Computed values

Q: What does HSE06 hybrid DFT give for the complex formed by niobium substituting for zirconium and an oxygen-site vacancy in m-zirconium dioxide (charge 0, spin 1/2, on the O site with 4 Zr at a mean 2.21 Å, about C1 symmetry)?
A: The net spin on all the Nb atoms is 0.80 electrons, the net spin on all the O atoms is 0.18 electrons and the net spin on all the Zr atoms is 0.02 electrons.